First-principles data

rhombohedral perovskite KNbO3 / DFT (r2SCAN) / wavenumber of the lowest-lying optical phonon at the Brillouin zone centre (negative if imaginary): 187.0 cm^-1 / mean κ_lat (T = 300 K): 9.796 W/m-K / lattice thermal conductivity perpendicular to the c axis at 300 K: 10.24 W/m-K / lattice contribution to the c-axis thermal conductivity at 300 K: 8.901 W/m-K / mean phonon thermal conductivity κph at 300 K, excluding phonon-isotope scattering: 9.866 W/m-K [experiment: KNbO3 (orthorhombic, Amm2): thermal conductivity 4 W/(m K)]
orthorhombic MgSiN2 (Pna21), +0.75% biaxial strain in the (100) plane / DFT (PBEsol) / wavenumber of the lowest-lying optical phonon at the Brillouin zone centre (negative if imaginary): 211.8 cm^-1 / relative permittivity εr (electronic contribution, averaged over directions): 4.439 / zero-frequency electronic refractive index (directional average): 2.107
monoclinic ordered Mg0.6Zn0.4O (C2/m, #12) / rigid-ion Morse (force field) / wavenumber of the lowest-lying optical phonon at the Brillouin zone centre (negative if imaginary): 147.4 cm^-1
tetragonal PdPtAgGa (I4/mmm, #139), -1% biaxial strain in the (001) plane / MACE-MPA-0 (machine-learned potential) / wavenumber of the lowest-lying optical phonon at the Brillouin zone centre (negative if imaginary): 66.54 cm^-1